Computed values

yttrium aluminum nitride (YAlN₂) (P3m1)
functional: PBEsol
static dielectric constant: 12

tantalum rhenium molybdenum phosphide (Ta₂ReMoP₄) (P3m1)
functional: PET-OMat-S (machine-learned potential)
B0: 210 GPa

Ge1 Mg1 N4 Sn2 (C2), +3% shear, axes [001] and [010]
functional: MACE-MPA-0 (machine-learned potential)
ΔE vs. the undeformed cell: 1.195 meV/atom
tangential stress: 0.847 GPa

ordered LiTa₀.₅Nb₀.₅O₃ (R3)
functional: r²SCAN
remark: doubtful: it includes the strain energy of another functional's geometry
formation energy: -2.9 eV per atom

ordered Cs₀.₅Rb₀.₅CaI₃ (P4/mmm)
functional: PET-OMat-S+D3(BJ) (machine-learned potential)
B0: 17 GPa

2H-silver, (0001)-plane biaxial strain: -1.2%
functional: GFN1-xTB (tight binding)
remark: without LO-TO splitting
highest phonon wavenumber at q = 0 (without LO–TO splitting): 158 cm⁻¹

YSc2Ga2N5 (Imm2), +1.6% uniaxial strain along [001]
functional: r²SCAN
harmonic average of the effective mass of holes over crystal directions: 0.489 m₀
ΔE vs. the undeformed cell: 2.478 meV/atom
applied uniaxial stress (σ > 0 for tension): 3.812 GPa

Br6 Ge1 Pb1 (P312)
functional: r²SCAN+D3(BJ)
formation energy: -0.9 eV per atom